[r2SCAN+rVV10] β-Si3N4(0001) terminated with 6.0 NH2 and 6.0 NH groups per nm², reaction N-Ta(NtBu)(NEt2)2* + NH3 → N-Ta(NtBu)(NH2)(NEt2)* + HNEt2 (co-reactant's ligand exchange; following N-H* + Ta(NtBu)(NEt2)3 → N-Ta(NtBu)(NEt2)2* + HNEt2; the grafted Ta is bonded to one NH of the surface), surface cell area 1.50 nm²: length of the new Ta-N bond in the product = 1.99 Å